Q: What does HSE06-D3(BJ)//r²SCAN+rVV10 with a ωB97M-V cluster correction give for the reaction Si-H* + P(NMe2)3 → Si-P(NMe2)2* + HNMe2 (ligand exchange on a hydrogen-ended surface) on Si(100)-(2×1):H (one H per dimer atom) (A$_{cell}$ = 1.18 nm²) (remark: not checked against measurements)?
A: The ΔE$_{ads}$ of the pre-reaction complex (negative when bound) is -0.57 eV and the reaction energy from separated reactants to separated products is -0.35 eV.